Calculated properties

We ran LDA on cubic NiCu7 (Fm-3m) and found that its N(E) within ~0.2 eV of EF is 0.333 states/eV per atom.
We ran PET-MAD-S 1.6 (machine-learned potential) on orthorhombic Ba2Cd2Au4ZnCu (C222) and found that its bulk elastic modulus is 60 GPa.
When MgIn3 (I4/mmm) is calculated with OFR2, the calculated bandgap energy is 0.00 eV.
When rhombohedral SrCu2Al (R-3m) is calculated with vdW-DF2, the mean atomic volume is 22.7 Å³ per atom.
When Rb2AgRhF6 (Fm-3m) (on the lattice of Cs2AgRhF6) is calculated with HSE06, the calculated smallest direct gap is 3.796 eV.
When tetragonal BSi2As (I-42d) ((100)-plane biaxial strain: +1%, cell clamped out of plane) is calculated with MACE-MPA-0 (machine-learned potential) (remark: without LO-TO splitting), the top zone-centre optical mode is 404 cm⁻¹.
When monoclinic Ag2VPO6 (C2/m) is calculated with DD-r²SCANH, the calculated bandgap energy is 3.86 eV.
We ran HSEsol+SOC on hexagonal Pd3Cu (P6_3/mmc) and found that its N(E) within ~0.2 eV of EF is 0.644 states/eV per atom.
We ran HSE06 on CaAgAs (I4/mmm) (remark: without LO-TO splitting) and found that its top zone-centre optical mode is 185 cm⁻¹.
When cubic Rb2PdCuCl6 (Fm-3m) is calculated with PBEsol, the vt (polycrystal) is 1.767 km s⁻¹ and the θD from elastic constants is 209.7 K.
We ran r2SCAN on cubic Sr2TiPbO6 (Fm-3m) and found that its minimum optical phonon frequency ω_min at the Γ point (imaginary modes negative) is -167.7 cm⁻¹, its direction-averaged optical dielectric constant is 5.029, its n_avg (long-wavelength limit, mean over directions) is 2.243 and its birefringence (ne − no) is 0.000.
When Bi4Sb2Se3 (P-3m1) is calculated with rVV10, the calculated bandgap energy is 0.30 eV.